compound  space group  method  result
In4CoSc5  P4/mmm  r²SCAN  Co-site V_zz 3.78 ×10²¹ V/m²; EFG asymmetry parameter η at the Co site 0.00; modulus of the cobalt nuclear quadrupole coupling e²Qq/h 38.4 MHz; highest nuclear quadrupole resonance frequency of cobalt 8.23 MHz
In3PdCa3Ge2  P-62m  r²SCAN  Ge-site V_zz -14.2 ×10²¹ V/m²; EFG asymmetry parameter η at the Ge site 0.00; modulus of the germanium nuclear quadrupole coupling e²Qq/h 67.4 MHz; highest nuclear quadrupole resonance frequency of germanium 11.2 MHz
NaFrPo  P4/nmm  r²SCAN+rVV10  Fr-site V_zz 2.97 ×10²¹ V/m²; EFG asymmetry parameter η at the Fr site 0.00; Na-site V_zz 0.29 ×10²¹ V/m²; EFG asymmetry parameter η at the Na site 0.00; modulus of the sodium nuclear quadrupole coupling e²Qq/h 0.738 MHz; highest nuclear quadrupole resonance frequency of sodium 0.369 MHz
Sn4Sr  Imma  r²SCAN  Sr-site V_zz 1.91 ×10²¹ V/m²; EFG asymmetry parameter η at the Sr site 0.29; modulus of the strontium nuclear quadrupole coupling e²Qq/h 14.1 MHz; highest nuclear quadrupole resonance frequency of strontium 2.33 MHz